Calculated properties

Within HSE06 + one-dimensional multiphonon theory, Mg on Si's site next to interstitial H in alpha-quartz SiO2 in P3221 (net spin 0 μB at charge +1 and 1 μB at charge 0, in a metastable form at charge +1) (remark: it has rearranged away from the named sites; a lower electronic state was found; one vibration describes it poorly; from an extrapolated curve; other routes probably dominate; such values missed their lab check badly, and real capture can be far faster) is found to have a direct MPE electron capture cross section at room temperature (initial charge +1) of 9e-16 cm², a direct MPE electron capture cross section at 150 K (initial charge +1) of 7.2e-16 cm², a direct MPE electron capture cross section at 450 K (initial charge +1) of 1.4e-15 cm², a direct multiphonon rate coefficient for electron capture at room temperature into the defect with initial charge q = +1 of 1.5e-08 cm³/s and an apparent activation energy for thermally activated electron capture, from σ_n(T) near 300 K, capture at charge +1 of 0.02 eV.

Within r2SCAN+rVV10, the polar Pca2₁ phase of ZrO2 with 3.12 cat.% La and Cl on 1.56% of anion sites (zero pressure, one Zr31LaO63Cl SQS) is found to have an effective coordination of La atoms of 6.9, an average bond distance of La to its bonded neighbors of 2.398 Å, an effective coordination of Zr atoms of 6.7, an average bond distance of Zr to its bonded neighbors of 2.150 Å, an effective coordination of O atoms of 3.4 and an average bond distance of O to its bonded neighbors of 2.151 Å.

Within r2SCAN+rVV10, the reaction CoCp2 → CoC5H5* + C5H5* (CoCp2 = bis(cyclopentadienyl)cobalt) on bare Cu(111) surface (0.88 nm² supercell) (remark: not checked against measurements) is found to have an adsorbed-product state energy with respect to the isolated reactants (with annealing of the surface) of -1.68 eV.

the gas-phase reaction [GaCl2(SMe)]2 → 2 GaCl2(SMe) was studied in a collision-limit estimate on ωB97M-V//PBE0-D3(BJ) (remark: not checked against measurements), where its log10 of an upper bound on the high-pressure rate constant in s⁻¹ at 200 °C equals 3.1, its log10 of an upper bound on the high-pressure rate constant in s⁻¹ at 300 °C equals 6.0 and its log10 of an upper bound on the high-pressure rate constant in s⁻¹ at 400 °C equals 8.0.

a 3-atom Ru cluster on monolayer 1T-HfS2 (lowest form found, unreacted with the surface) was studied in GGA-PBEsol (remark: the same calculation in r2SCAN+rVV10 missed its lab check; a much lower form may have been missed; rests on an intact structure that is metastable against reacting with the surface), where its average adatom–adatom binding energy per atom of the cluster, isolated-adatom reference (positive = attractive) equals 0.39 eV, its energy to remove one atom from the cluster as an isolated adatom equals 1.40 eV, its excess energy per atom relative to the bulk metal equals 1.68 eV and its cohesive energy per atom of the adsorbed cluster, including its bonding to the surface, vs. free atoms (positive = bound) equals 6.09 eV.

Within HSE, a pair made of a vacancy on the O sublattice and Ti on the Hf site in monoclinic HfO2 (charge -1, spin 1/2, on the O site with 3 Hf at a mean 2.08 Å, about C1 symmetry, nucleus: O with 3 Hf at 2.10 to 2.18 Å and 1 Ti at 2.41 Å, 2.41 Å from the atom with the most spin) is found to have a PAW-sphere p spin population of the atom of 0.001 electrons.

the gas-phase dissociative ionization e⁻ + GeMe3(NCO) → GeMe3 + NCO⁺ + 2 e⁻ was studied in r2SCAN-D4//ωB97X-D3(BJ) (remark: not checked against measurements), where its 0 K thermochemical threshold energy equals 16.10 eV.

The reaction MoF6 → MoF5* + F* at a full inhibitor layer of bis(dimethylamino)dimethylsilane (bound by SiMe2(NMe2)2 → SiC4H12N* + C2H6N*; 1.1 per nm²), less one molecule per cell, on pristine (100) surface of TiN (1.78 nm² supercell, gas pressure 10 Pa) was studied in transition-state theory on r2SCAN+rVV10 (remark: not checked against measurements; a higher saddle may lie on the way; the rate leaves out the wait in a deeper state, so may be far too fast; with estimated vibrations), where its log10 of the site-normalised net rate (s⁻¹) at 250 °C, parallel reactions not considered equals 3.6, its log10 of the site-normalised net rate (s⁻¹) at 400 °C, parallel reactions not considered equals 4.1 and its log10 of the site-normalised net rate (s⁻¹) at 550 °C, parallel reactions not considered equals 4.1.

Within ωB97M-V//ωB97X-D3(BJ), the gas-phase dissociation TiCl3(SMe)⁻ → TiCl2(SMe)⁻ + Cl (remark: not checked against measurements; unsure, as CCSD(T) disagrees) is found to have a ΔE_diss(0 K) of 4.71 eV.

Within r2SCAN+rVV10, the band of the symmetric C-H stretch of CH3 bonded to N (mixed with the C-H stretch of CH3 bonded to N; 2 modes per cell) at the reacting site after the step N-H* + HfCp(NMe2)3 → N-Hf(C5H5)(NMe2)2* + HNMe2 on β-Si3N4(0001) with 6.0 NH2 and 6.0 NH per nm² (1.5 nm² cell) (remark: the product may have lower forms) is found to have a ⟨d⟩ of the stretching bonds of 1.103 Å, a bond-parallel Cartesian force constant k_∥ between the two bonded atoms of 26.8 eV/Å² and a band composition (share of the assigned motion) of 79 %.

The reaction SiHCl3(g) → SiCl3* + H* (dissociative adsorption; SiCl3 goes to the Ge atom and H to the Si atom) at neighbouring atoms of two dimers in one row (bare Si and bare Ge) on clean Si(001)-(2×1) surface (2.36 nm² surface cell) was studied in transition-state theory on r2SCAN+rVV10 (remark: this method missed its lab check on barriers; the path was followed in a higher electronic state), where its base-10 logarithm of the per-site rate (s⁻¹, per free site) of barrier crossing from the gas at 1 Torr and 400 °C equals 1.1, its base-10 logarithm of the per-site rate (s⁻¹, per free site) of barrier crossing from the gas at 1 Torr and 600 °C equals 1.2, its base-10 logarithm of the per-site rate (s⁻¹, per free site) of barrier crossing from the gas at 1 Torr and 800 °C equals 1.3, its base-10 logarithm of the per-site rate (s⁻¹, per free site) of barrier crossing from the gas at 1 Torr and 1000 °C equals 1.4, its log k (base 10, s⁻¹) referenced to the adsorbed state, T = 400 °C equals 9.3 and its log k (base 10, s⁻¹) referenced to the adsorbed state, T = 600 °C equals 9.9.

the gas-phase addition WOCl4 + N2H4 → W(NH2NH)(OH)Cl4 was studied in transition-state theory with Eckart tunneling on ωB97M-V//ωB97X-D3(BJ) (remark: not checked against measurements; may be far slower at low pressure), where its log10 per-collision reaction probability (HPL, 100 °C) equals -11.2, its log10 per-collision reaction probability (HPL, 200 °C) equals -10.2, its log10 per-collision reaction probability (HPL, 300 °C) equals -9.5 and its log10 per-collision reaction probability (HPL, 400 °C) equals -9.0.

Within transition-state theory on optB88-vdW//r2SCAN+rVV10, bis(acetylacetonato)dicarbonylruthenium adsorbed on a full inhibitor layer of (dimethylamino)trimethylsilane (bound by SiMe3(NMe2) → SiC5H14N* + ½ H2; 1.9 per nm²), less one molecule per cell, on bare Ru(0001) surface (1.57 nm² supercell) (remark: not checked against measurements; with estimated vibrations) is found to have an Arrhenius activation energy E_a,des for desorption of the intact molecule, T = 250 °C of 2.42 eV, a 150 °C rate constant for desorption as the intact molecule, as log10(k/s⁻¹) of -8.4, a 250 °C rate constant for desorption as the intact molecule, as log10(k/s⁻¹) of -2.9 and a 350 °C rate constant for desorption as the intact molecule, as log10(k/s⁻¹) of 0.8.

An N atom (in C6H4N3; bonded to N and C, and to Zr of the surface) of reacted benzotriazole (split into C6H4N3 (on Zr) and H (on O)) on (-111)-oriented monoclinic ZrO2 after surface hydroxylation (4.5 × 10¹⁴ OH/cm² in bridging sites) (adsorbed at an areal density of 0.75/nm²) was studied in PBEsol ΔSCF on r2SCAN+rVV10 geometries (remark: its lab check passed, but had no case like this; other products may be lower), where its N 1s BE (vs. E_vac of the adsorbate-free surface, one-point calibration to experiment) equals 404.23 eV.

a freestanding HfO2 membrane with (101) faces and 6 cation layers, derived from the tetragonal P42/nmc polymorph (indexed on a 3.6 × 3.6 × 5.2 Å cell, bare, doped with 1 Y for Hf and 1 interstitial H per 45 Å² cell, dopants in the second cation layer) was studied in LDA on r2SCAN+rVV10 geometries (remark: the same calculation in r2SCAN+rVV10 missed its lab check; the doped film is only metastable; the doped film is only metastable with the dopants in the middle), where its segregation energy relative to the middle of the film (negative = favorable) equals -0.703 eV per Y.

hydrogen interstitial near the interface between orthorhombic Hf0.5Zr0.5O2(100) and amorphous SiO2 (2.8 Å into the amorphous SiO2 from interface 2, bonded to 1 O at charge +1, bonded to 1 Si + 1 Zr at charge -1, Fermi level at the VBM of orthorhombic Hf0.5Zr0.5O2, against H2 molecules) was studied in HISS (remark: one site in one model; not checked against measurements), where its ΔH_f (q = 0) equals 2.26 eV.

Within r²SCAN, the interface joining the (111) face of fcc aluminum to the (110) face of CsCl-type IrAl (stacking listed from the bottom, 13:7 coincidence supercell, up to 1.1% strain, close-packed rows aligned) (remark: an idealized interface) is found to have a d_int between the lower Al and the upper IrAl of 2.24 Å, a shortest Al-Al distance (between the lower Al and the upper IrAl) of 2.70 Å and a smallest Al–Ir spacing between the lower Al and the upper IrAl of 2.54 Å.

Within r²SCAN, a pair made of a vacancy on the Ga sublattice and F on the N site in Ga1 N1 (charge -1, Cs symmetry, atom: the defect's F, with 3 Ga as neighbours) is found to have a single-atom spring constant k_max along the stiffest direction with all other atoms clamped of 6.58 eV/Å², an on-site IFC (intermediate axis, other atoms fixed) of 5.99 eV/Å² and a smallest eigenvalue of the on-site force-constant matrix with all other atoms held fixed of 3.84 eV/Å².

Within optB88-vdW//r2SCAN+rVV10, the reaction [C4H9O3P]H* + Ru(EtCp)2 → [C4H9O3P]Ru(EtCp)* + EtCpH (Ru(EtCp)2 = bis(ethylcyclopentadienyl)ruthenium) at a full inhibitor layer of butylphosphonic acid (bound by BuPO3H2 + H* → PC4H10O3* + H2; 5.1 per nm²), less one molecule per cell, on H-passivated Si(100)-2×1 with each dimer atom bonded to one H (1.18 nm² supercell) (remark: not checked against measurements; a higher saddle may lie on the way) is found to have an E_TS relative to the separated reactants of 2.92 eV and a ΔE‡ (from the adsorbed state) of 3.94 eV.

*WHCl4 → *WCl4 + *H over W(110) was studied in r2SCAN+rVV10//rev-vdW-DF2 (remark: this method puts whole depositions too far uphill), where its Δ_rE for separately adsorbed species equals -0.43 eV.

An O atom (neighbours Ga at 1.86 Å (which has 4 O), Zn at 1.91 Å (4 O), Zn at 1.97 Å (4 O); 2.43 Å from the defect) at interstitial H (charge 0; as H on metal; nearest metals Zn at 1.8 Å, Zn at 2.7 Å, Ga at 3.0 Å, Ga at 3.3 Å and Ga at 3.3 Å) in InGaZnO4 in the amorphous phase was studied in LAK on r2SCAN geometries (remark: a learned potential made the glass; this form is never the stable one in HSE06), where its integrated s spin density within the atom's PAW sphere equals 0.007 electrons and its atomic p spin population (PAW sphere) equals 0.103 electrons.

Within r²SCAN, a Ga atom (bonded to 4 O; 3.55 Å from the defect) at an O vacancy holding one H (charge +1; as H on metal; the missing O was bonded to 1 In and 2 Ga; nearest metals Zn at 2.0 Å, In at 2.3 Å, Ga at 2.7 Å, Ga at 3.1 Å and Ga at 3.4 Å) in a-In–Ga–Zn–O with cation ratio In:Ga:Zn = 1:4:1 (remark: not checked against measurements; a learned potential made the glass; includes a lasting rearrangement of the glass; without the cell's charged background, about 0.2 eV higher per unit of positive charge; with the core hole its sign may differ) is found to have an initial-state Ga 1s core-level binding energy shift relative to the Ga average in the defect-free film of -0.04 eV and an initial-state Ga 1s core-level binding energy shift relative to the same atom in the defect-free structure of -0.06 eV.

Within RPBE//rev-vdW-DF2, the reaction RhO(hfac)* → Rh(hfac)* + O* on Rh(111) (hfac: hexafluoroacetylacetonate) is found to have an activation energy from the adsorbed reactant of 0.50 eV.

the Os(OH)⁺ + OH⁻ channel in the electron-impact ion-pair dissociation of gas-phase Os(OH)2 was studied in CCSD(T)//ωB97X-D3(BJ) (remark: not checked against measurements; a ground state's spin is unsure), where its 0 K thermochemical threshold energy equals 10.92 eV.